DFT results

Formula, Symmetry, Method, C44 [GPa], Isotropic Poisson ratio (VRH), Vickers hardness (empirical model) [GPa], Longitudinal wave velocity of the polycrystalline aggregate [km/s], Transverse acoustic velocity vT in polycrystalline form [km/s], Debye temperature derived from elastic moduli [K]
Si2CGe, I-42d, PBEsol, 122.7, 0.208, 14.58, 8.149, 4.948, 662.7